Calculations on a (11-20) film of CaLaPd4Ga2 (about 9 Å thick) with vdW-DF-cx yield a computed E_gap of 0.00 eV.